Calculated properties

| Compound | Space group | Method | Elastic Debye temperature [K] | experiment |
|---|---|---|---|---|
| Cd$_3$BeS$_2$Se$_2$ | Cmm2, No. 35 | GGA-PBEsol | 245.2 | - |
| fcc Co | - | GGA-PBEsol | 539.2 | Debye temperature = 410 K (cubic) |
| ZnLa$_2$O$_4$ | I4/mmm, No. 139 | GGA-PBEsol | 410.6 | - |
| ordered Sn$_{0.5}$Ge$_{0.5}$ | Pmma, No. 51 | r²SCAN | 265.1 | - |
| CsH$_2$SbO$_4$ | P2$_1$, No. 4 | GGA-PBE | 170.8 | - |
| ZrMoN$_2$ | R$\bar{3}$m, No. 166 | GGA-PBE | 569.6 | - |
| AlGaS$_3$ | R32, No. 155 | GGA-PBEsol | 444.4 | - |
| ScInO$_3$ | R3c, No. 161 | GGA-PBE | 501.3 | - |